Simulation summary

Task: estimate the r²SCAN+rVV10 result for NbCuSiSb (space group P4mm).
Answer: heat of formation -0.34 eV per atom

Task: estimate the r²SCAN+rVV10 result for Y3AlSb4 (space group P63/mmc, hexagonal).
Answer: magnetic moment per atom 0.00 μ_B/atom

Q: What does r²SCAN give for Mn2AlSn3Si3 (space group I4/mmm, tetragonal)?
A: The bulk modulus is 83 GPa.

Q: What does r²SCAN give for La2ZrO5 (space group R3m, rhombohedral)?
A: The heat of formation is -3.72 eV per atom.

Task: estimate the PET-OMat, harmonic, on a structure that the potential relaxed and DFT didn't result for NiSi2O5 (space group P2/c, monoclinic).
Answer: lowest zone-center optical phonon frequency (MLIP, imaginary shown as negative) 81 1/cm, MLIP highest zone-center phonon frequency without the non-analytical correction 1149 1/cm, minimum phonon frequency over cell-doubling q-points with a machine-learned interatomic potential (negative values denote imaginary frequencies) 58 1/cm, wavenumber of the largest imaginary mode from a machine-learned force field (written as negative, 0 if absent) 0 1/cm, MLIP maximum phonon frequency 1249 1/cm and average vibrational frequency calculated with a machine-learned force field 486 1/cm

Task: estimate the r²SCAN+D4 result for WO2I2 (space group C2/c, monoclinic).
Answer: elastic shear modulus 23 GPa and elastic modulus 59 GPa

Task: estimate the r²SCAN+rVV10 result for InGaBiSb (space group R3m, rhombohedral).
Answer: bulk modulus 45 GPa

Task: estimate the r²SCAN result for Cr3MnB8 (space group R-3m, rhombohedral) (no spin).
Answer: average volume per atom 7.7 Å³/atom